Simulation summary

r²SCAN run on amorphous indium zinc oxide with an atomic In:Zn ratio of 1:3, O atom (bonded to 1 In and 3 Zn; 3.04 Å from the defect) at an O vacancy (charge +2; the missing O was bonded to 2 In and 2 Zn; nearest metals Zn at 2.3 Å, Zn at 2.4 Å, In at 2.5 Å, In at 2.6 Å and Zn at 2.9 Å) (remark: not checked against measurements; a learned potential made the glass; without the cell's charged background, about 0.2 eV higher per unit of positive charge; with the core hole its sign may differ) finished: O 1s BE shift (initial state only) vs. mean O BE of the defect-free film = 0.74 eV, initial-state O 1s core-level shift (CLS) from the same atom's binding energy in the pristine structure = 0.32 eV
r²SCAN run on amorphous 1:1:2 indium-gallium-zinc oxide, O atom (bonded to 1 In and 3 Zn; to 1 In and 2 Zn without the defect; 3.88 Å from the defect) at an O vacancy (charge +2; the missing O was bonded to 1 In and 2 Zn; nearest metals Zn at 2.0 Å, Zn at 2.4 Å, In at 2.7 Å, Ga at 3.1 Å and Ga at 3.5 Å) (remark: not checked against measurements; a learned potential made the glass; without the cell's charged background, about 0.2 eV higher per unit of positive charge; with the core hole its sign may differ) finished: O 1s BE shift (initial state only) vs. mean O BE of the defect-free film = 0.15 eV, initial-state O 1s core-level shift (CLS) from the same atom's binding energy in the pristine structure = 0.40 eV
r²SCAN run on amorphous indium gallium oxide with an atomic In:Ga ratio of 1:5, O atom (bonded to 2 In and 1 Ga; 3.83 Å from the defect) at an O vacancy (charge +2; the missing O was bonded to 1 In and 2 Ga; nearest metals Ga at 2.2 Å, Ga at 2.4 Å, Ga at 2.8 Å, Ga at 2.8 Å and In at 2.9 Å) (remark: not checked against measurements; a learned potential made the glass; without the cell's charged background, about 0.2 eV higher per unit of positive charge; with the core hole its sign may differ) finished: O 1s BE shift (initial state only) vs. mean O BE of the defect-free film = 0.25 eV, initial-state O 1s core-level shift (CLS) from the same atom's binding energy in the pristine structure = 0.11 eV
r²SCAN run on amorphous 3:1:1 indium-gallium-zinc oxide, O atom (bonded to 2 In and 1 Ga; to 3 In and 1 Ga without the defect; 2.32 Å from the defect) at an O vacancy (charge +2; the missing O was bonded to 2 In and 1 Ga; nearest metals Ga at 2.1 Å, In at 2.2 Å, In at 2.3 Å, In at 3.1 Å and Zn at 3.4 Å) (remark: not checked against measurements; a learned potential made the glass; without the cell's charged background, about 0.2 eV higher per unit of positive charge; with the core hole its sign may differ) finished: O 1s BE shift (initial state only) vs. mean O BE of the defect-free film = 0.09 eV, initial-state O 1s core-level shift (CLS) from the same atom's binding energy in the pristine structure = 0.09 eV
r²SCAN run on amorphous 1:3:6 indium-gallium-zinc oxide, O atom (bonded to 1 Ga and 2 Zn; 3.54 Å from the defect) at an O vacancy (charge 0; the missing O was bonded to 2 Ga and 1 Zn; nearest metals Ga at 1.5 Å, Ga at 1.6 Å, Zn at 2.4 Å, Ga at 3.3 Å and Zn at 3.5 Å) (remark: not checked against measurements; a learned potential made the glass; with the core hole its sign may differ) finished: O 1s BE shift (initial state only) vs. mean O BE of the defect-free film = 0.03 eV, initial-state O 1s core-level shift (CLS) from the same atom's binding energy in the pristine structure = 0.21 eV
r²SCAN run on amorphous In-Ga-Zn oxide (In:Ga:Zn = 3:2:1), O atom (bonded to 2 In and 1 Zn; 2.42 Å from the defect) at an O vacancy holding one H (charge +1; as H on metal; the missing O was bonded to 1 Ga and 3 Zn; nearest metals Ga at 1.8 Å, Zn at 2.1 Å, Zn at 2.4 Å, Zn at 2.5 Å and In at 3.2 Å) (remark: not checked against measurements; a learned potential made the glass; without the cell's charged background, about 0.2 eV higher per unit of positive charge; with the core hole its sign may differ) finished: O 1s BE shift (initial state only) vs. mean O BE of the defect-free film = -0.56 eV, initial-state O 1s core-level shift (CLS) from the same atom's binding energy in the pristine structure = 0.25 eV
r²SCAN run on amorphous 1:2:1 indium-gallium-zinc oxide, O atom (bonded to 1 In, 1 Ga and 2 Zn; 3.78 Å from the defect) at an O vacancy with one H 3.3 Å away (charge -1; as H on metal; the missing O was bonded to 2 Ga and 1 Zn; the metals nearest to the vacant site are In at 1.5 Å, Ga at 1.8 Å, Zn at 2.1 Å, In at 3.2 Å and Ga at 3.3 Å) (remark: not checked against measurements; a learned potential made the glass; metals trap two of the electrons, and in HSE06 such forms are almost never as stable as charge +1; without the cell's charged background, about 0.2 eV higher per unit of positive charge; with the core hole its sign may differ) finished: O 1s BE shift (initial state only) vs. mean O BE of the defect-free film = -0.16 eV, initial-state O 1s core-level shift (CLS) from the same atom's binding energy in the pristine structure = -0.04 eV
r²SCAN run on amorphous indium gallium oxide with an atomic In:Ga ratio of 2:1, O atom (bonded to 2 In and 1 Ga; 3.87 Å from the defect) (the higher in shift of 2 such) at interstitial H (charge +1; as a hydroxyl; nearest metals In at 2.5 Å, In at 2.6 Å, In at 2.7 Å, In at 2.7 Å and Ga at 3.2 Å) (remark: not checked against measurements; a learned potential made the glass; without the cell's charged background, about 0.2 eV higher per unit of positive charge; with the core hole its sign may differ) finished: O 1s BE shift (initial state only) vs. mean O BE of the defect-free film = 0.14 eV, initial-state O 1s core-level shift (CLS) from the same atom's binding energy in the pristine structure = 0.18 eV
r²SCAN run on amorphous InGaZnO4, O atom (bonded to 1 In and 2 Ga; 2.89 Å from the defect) at an O vacancy holding one H (charge -1; as H on metal; the missing O was bonded to 1 In, 2 Ga and 1 Zn; nearest metals Zn at 1.9 Å, Ga at 1.9 Å, In at 2.5 Å, Ga at 2.9 Å and Ga at 3.1 Å) (remark: not checked against measurements; a learned potential made the glass; it may ionize in a larger cell; metals trap two of the electrons, and in HSE06 such forms are almost never as stable as charge +1; includes a lasting rearrangement of the glass; without the cell's charged background, about 0.2 eV higher per unit of positive charge; with the core hole its sign may differ) finished: O 1s BE shift (initial state only) vs. mean O BE of the defect-free film = 0.55 eV, initial-state O 1s core-level shift (CLS) from the same atom's binding energy in the pristine structure = 0.38 eV
r²SCAN run on amorphous indium zinc oxide with an atomic In:Zn ratio of 1:1, O atom (of a hydroxyl; neighbours Zn at 2.03 Å (which has 5 O), In at 2.27 Å (6 O), In at 2.36 Å (5 O); H at 0.984 Å; 0.98 Å from the defect) at interstitial H (charge +1; as a hydroxyl; nearest metals Zn at 2.5 Å, Zn at 2.6 Å, Zn at 2.6 Å, In at 2.6 Å and In at 2.8 Å) (remark: not checked against measurements; a learned potential made the glass; without the cell's charged background, about 0.2 eV higher per unit of positive charge; with the core hole its sign may differ) finished: O 1s BE shift (initial state only) vs. mean O BE of the defect-free film = 0.54 eV, initial-state O 1s core-level shift (CLS) from the same atom's binding energy in the pristine structure = 0.76 eV
r²SCAN run on amorphous 2:1:3 indium-gallium-zinc oxide, O atom (bonded to 2 In and 2 Zn; 3.90 Å from the defect) at interstitial H (charge -1; as a hydroxyl; nearest metals Zn at 2.5 Å, Ga at 2.7 Å, Zn at 2.7 Å, In at 2.9 Å and In at 2.9 Å) (remark: not checked against measurements; a learned potential made the glass; it may ionize in a larger cell; metals trap two of the electrons, and in HSE06 such forms are almost never as stable as charge +1; includes a lasting rearrangement of the glass; without the cell's charged background, about 0.2 eV higher per unit of positive charge; with the core hole its sign may differ) finished: O 1s BE shift (initial state only) vs. mean O BE of the defect-free film = 0.09 eV, initial-state O 1s core-level shift (CLS) from the same atom's binding energy in the pristine structure = 0.25 eV
r²SCAN run on amorphous In-Zn oxide (In:Zn = 1:5), O atom (bonded to 1 In and 3 Zn; 3.78 Å from the defect) at interstitial H (charge +1; as a hydroxyl; nearest metals Zn at 2.3 Å, Zn at 2.4 Å, Zn at 2.5 Å, Zn at 2.6 Å and Zn at 3.1 Å) (remark: not checked against measurements; a learned potential made the glass; without the cell's charged background, about 0.2 eV higher per unit of positive charge; with the core hole its sign may differ) finished: O 1s BE shift (initial state only) vs. mean O BE of the defect-free film = 0.69 eV, initial-state O 1s core-level shift (CLS) from the same atom's binding energy in the pristine structure = 0.55 eV
r²SCAN run on amorphous gallium zinc oxide with an atomic Ga:Zn ratio of 2:1, O atom (bonded to 2 Ga and 1 Zn; 3.11 Å from the defect) at an O vacancy holding one H (charge +1; as H on metal; the missing O was bonded to 3 Ga; nearest metals Ga at 1.6 Å, Ga at 2.7 Å, Ga at 3.2 Å, Ga at 3.4 Å and Zn at 3.4 Å) (remark: not checked against measurements; a learned potential made the glass; without the cell's charged background, about 0.2 eV higher per unit of positive charge; with the core hole its sign may differ) finished: O 1s BE shift (initial state only) vs. mean O BE of the defect-free film = -0.15 eV, initial-state O 1s core-level shift (CLS) from the same atom's binding energy in the pristine structure = 0.05 eV
r²SCAN run on amorphous In-Ga-Zn oxide (In:Ga:Zn = 1:4:1), O atom (bonded to 2 Ga and 2 Zn; 3.02 Å from the defect) at interstitial H (charge -1; as a hydroxyl; nearest metals Zn at 2.4 Å, Ga at 2.5 Å, In at 2.6 Å, Zn at 2.7 Å and Zn at 2.7 Å) (remark: not checked against measurements; a learned potential made the glass; it may ionize in a larger cell; metals trap two of the electrons, and in HSE06 such forms are almost never as stable as charge +1; without the cell's charged background, about 0.2 eV higher per unit of positive charge; with the core hole its sign may differ) finished: O 1s BE shift (initial state only) vs. mean O BE of the defect-free film = 0.19 eV, initial-state O 1s core-level shift (CLS) from the same atom's binding energy in the pristine structure = -0.16 eV
r²SCAN run on amorphous 1:3:2 indium-gallium-zinc oxide, O atom (bonded to 2 Ga and 1 Zn; 2.42 Å from the defect) at an O vacancy with one H 2.5 Å away (charge -1; as H on metal; the missing O was bonded to 2 In, 1 Ga and 1 Zn; the metals nearest to the vacant site are In at 1.8 Å, In at 1.9 Å, Ga at 2.3 Å, Zn at 2.5 Å and Zn at 3.7 Å) (remark: not checked against measurements; a learned potential made the glass; metals trap two of the electrons, and in HSE06 such forms are almost never as stable as charge +1; without the cell's charged background, about 0.2 eV higher per unit of positive charge; with the core hole its sign may differ) finished: O 1s BE shift (initial state only) vs. mean O BE of the defect-free film = 0.21 eV, initial-state O 1s core-level shift (CLS) from the same atom's binding energy in the pristine structure = 0.49 eV
r²SCAN run on amorphous 2:3:1 indium-gallium-zinc oxide, O atom (bonded to 1 In, 1 Ga and 1 Zn; 2.92 Å from the defect) at interstitial H (charge -1; as H on metal; nearest metals Zn at 1.7 Å, Zn at 2.0 Å, In at 2.4 Å, In at 2.8 Å and Ga at 3.6 Å) (remark: not checked against measurements; a learned potential made the glass; usually not the lowest form at this charge; includes a lasting rearrangement of the glass; without the cell's charged background, about 0.2 eV higher per unit of positive charge; with the core hole its sign may differ) finished: O 1s BE shift (initial state only) vs. mean O BE of the defect-free film = -0.36 eV, initial-state O 1s core-level shift (CLS) from the same atom's binding energy in the pristine structure = -0.12 eV